Computed values

compound, space group, theory, compression modulus [GPa]
Mg₇AlSbTe₇, Pmm2, r2SCAN+rVV10, 40
Be₃WN₄, P3̄m1, r2SCAN meta-GGA, 175
Ti₂Nb₄N₃Cl₅F, Pc, r2SCAN+D4, 46
Cu₃Pb, P4/nmm, r2SCAN meta-GGA, 68